First-principles data

We ran r2SCAN with HSE06 band edges on a Cr atom occupying an In lattice site in tetragonal ordered In0.5Al0.5P in No. 115 (remark: this method missed its lab check on levels) and found that its ZPL (h⁺ capture at q = -1) is 1.26 eV, its relaxation energy for hole capture in charge state -1 is 0.15 eV, its avg. phonon energy (h⁺ capture at q = -1) is 37 meV, its lower limit on the Huang–Rhys factor for hole capture by a center of charge -1 is 4.0, its classical barrier height Eb for nonradiative h⁺ capture at q = -1 is 2.14 eV and its emission linewidth at 300 K for hole capture by the -1 charge state is 0.22 eV.